r2SCAN, intrinsic part, bands filled at 300 K gives cubic Y3Ti4O12 (Im-3m, No. 229) a spin Hall conductivity in r2SCAN with the spin along its own flow of 0 ħ/e S/cm and a spin Hall conductivity in r2SCAN of -44 ħ/e S/cm.
r2SCAN+rVV10 predicts that the (021) surface plane of monoclinic AgPS3 (C2/m, No. 12) (remark: perhaps lowered by a distortion) has a surface energy of 0.28 J/m².